Simulation summary

In1 Mg2 Mo1 O6 (space group R3), Ca incorporated on the Mg sublattice (site 1 of 2), substituted fraction x = 1/8 by PBEsol+DMFT => largest local d moment surviving at long times in the paramagnet 0.844 μB, maximum instantaneous local moment of a d shell 1.626 μB
Cu7 Pd1 Pt4 (space group P-3m1), Mn incorporated on the Cu sublattice (site 1 of 4), with 14.3% manganese by PBEsol+DMFT => largest local d moment surviving at long times in the paramagnet 3.714 μB, maximum instantaneous local moment of a d shell 3.845 μB
Co7 Pt1 (space group Fm-3m), Pd incorporated on the Pt sublattice, substituted fraction x = 1/4 by PBEsol+DMFT => largest local d moment surviving at long times in the paramagnet 1.082 μB, maximum instantaneous local moment of a d shell 1.724 μB
Ca1 Cr1 F5 (space group C2/m), Mn incorporated on the Cr sublattice (site 1 of 2), substituted fraction x = 1/4 by PBEsol+DMFT => largest local d moment surviving at long times in the paramagnet 3.913 μB, maximum instantaneous local moment of a d shell 3.957 μB
Ba2CuAuO4 (space group P4/mmm) by PBEsol+DMFT (remark: doubtful: the cells may be in different spin or electronic states, so their differences needn't come from the stated change) => largest local d moment surviving at long times in the paramagnet 0.010 μB, maximum instantaneous local moment of a d shell 0.471 μB
Br1 Co1 Te1 (space group Pmmn), neutral Br-on-Te antisite, supercell size: 24 atoms by PBEsol+DMFT => largest local d moment surviving at long times in the paramagnet 0.540 μB, maximum instantaneous local moment of a d shell 1.462 μB
Ag4 Pt5 Ti3 (space group Cm) by PBEsol+DMFT => largest local d moment surviving at long times in the paramagnet 0.338 μB, maximum instantaneous local moment of a d shell 1.634 μB, m*/m_band 1.199
Pt1 S6 Sn1 V1 (space group Cm) by PBEsol+DMFT => largest local d moment surviving at long times in the paramagnet 1.001 μB, maximum instantaneous local moment of a d shell 1.908 μB, m*/m_band 2.274
As1 Fe1 Mn1 (space group F-43m), (110) surface, d_slab = 9.6 Å by PBEsol+DMFT => largest local d moment surviving at long times in the paramagnet 3.336 μB, maximum instantaneous local moment of a d shell 3.541 μB
delafossite silver indium oxide (space group R-3m), Cr incorporated on the Ag sublattice, with 25% chromium by PBEsol+DMFT => largest local d moment surviving at long times in the paramagnet 4.712 μB, maximum instantaneous local moment of a d shell 4.743 μB
Fe3Ge (space group Pm-3m), Sn substituting for Fe, 4.17% Sn by PBEsol+DMFT => largest local d moment surviving at long times in the paramagnet 1.892 μB, maximum instantaneous local moment of a d shell 2.350 μB
Ir1 Pd1 Si2 (space group Pmc21), (010) surface, d_slab = 6.1 Å by PBEsol+DMFT => largest local d moment surviving at long times in the paramagnet 0.005 μB, maximum instantaneous local moment of a d shell 0.700 μB, m*/m_band 1.006